Task: estimate the r2SCAN+D3(BJ)-ATM result for NbRbO3 (#160) (same cell size and shape as KNbO3).
Answer: calculated energy gap 2.65 eV

Task: estimate the HSEsol result for Ti2Mo5Co (Pmmm).
Answer: electronic DOS in a window of about ±0.2 eV centered on the Fermi energy 0.547 states/eV per atom, spin polarization near EF 19.56 % and maximum site-projected spin moment 1.788 μ_B

Q: What does PET-OMat-S (machine-learned potential) give for Sn4Au4SrBa (#99)?
A: The formation energy from the elements is -0.60 eV per atom.

Q: What does GGA-PBEsol give for Li4HF3 (#221) (uniaxial strain ∥ [111]: -1.5%)?
A: The calculated energy gap is 6.89 eV.